Computed values

r2SCAN+rVV10 gives the reaction HfCp(NMe2)3 → Hf(C5H5)(NMe2)2* + NMe2* (dissociative adsorption) on bare Si(100), with buckled dimers (p(2×2)) (1.18 nm² cell) (remark: this method missed its lab check on barriers; a barrierless path may exist; a higher saddle may lie on the way; a lower path may exist; the saddle covers only a later part of the step) a reaction barrier referenced to the starting point of the path of 0.13 eV, an apparent barrier referenced to separated reactants of -2.20 eV, a reverse barrier height Eb,rev of 0.62 eV and an overall activation energy, largest rise from any state to a later one of 0.13 eV.